Computed values

Formula  Space group  Method  Remark  Result
Ti₂VO₆  P4₂/mnm  HSE06 hybrid DFT  -  computed lowest direct bandgap 2.84 eV
K₂PdTe₃O₁₂  R3̄m  HSE06 hybrid DFT  -  computed lowest direct bandgap 3.07 eV; computed E_g (with SOC) 3.00 eV; computed SOC-corrected minimum direct gap 3.07 eV
Rb2NaLiS2  Ibam  HSE06 hybrid DFT  -  computed lowest direct bandgap 3.76 eV; computed E_g (with SOC) 3.66 eV
Rb2GdYSe4  P-3m1  HSE06 hybrid DFT  -  computed lowest direct bandgap 2.79 eV
C₄H₄CdCl₂N₆  C2/c  HSE06 hybrid DFT  -  computed lowest direct bandgap 5.46 eV; computed E_g (with SOC) 5.45 eV
C₁₂H₈CuIN₂  P1̄  HSE06 hybrid DFT  -  computed lowest direct bandgap 2.05 eV; computed E_g (with SOC) 1.94 eV; computed SOC-corrected minimum direct gap 1.99 eV
Li₂PrCoH₈  P3̄m1  HSE06 hybrid DFT  4f levels left out  computed lowest direct bandgap 2.85 eV
AgSe₂Cl  P2₁/c  r²SCAN+rVV10  -  computed lowest direct bandgap 1.66 eV